## α-cristobalite SiO2 (101) with silanol number αOH = 4.9 nm⁻² (single silanols), C atom (in C3H9O4Si; bonded to 2 H, O and C) of the adsorbed product of the step O-SiHMe(OEt)* + O3 → O-SiH(OEt)(OOOMe)* (earlier: SiHMe(OEt)2 binds at O-H and loses OEt as EtOH), surface coverage 0.61 nm⁻²
r2SCAN+rVV10 results
remark: the product may have lower forms
d(C–H): 1.09 Å
d(C–O): 1.44 Å
bond length d(C-C): 1.51 Å
height relative to the topmost heavy atom of the surface before adsorption: 2.1 Å